Simulation summary

At the r²SCAN+D3(BJ) level, WNbSSe3 (C2/m, #12) shows a density of states N(E) averaged over approximately E_F ± 0.4 eV of 0.528 states/eV per atom.